Simulation summary

At the HSE06 on r²SCAN+rVV10 geometries level, a free-standing (001) film of 6 cation layers cut from polar orthorhombic (Pca21) ZrO2 (polar axis c, with 1 × (O replaced by N on the positive face and H⁺ added on the negative face) per 27 Å² cell) (remark: not checked against measurements) shows a surface energy (mean of both faces, relative to the crystal and free NH3 and H2O at 0 K) of 2.15 J/m², a ΔE vs. bulk m-phase (P21/c) and free NH3 and H2O at 0 K of 659.9 meV per cation and an energy of the uncleaved crystal above the bulk monoclinic phase (space group P21/c) of 62.7 meV per cation.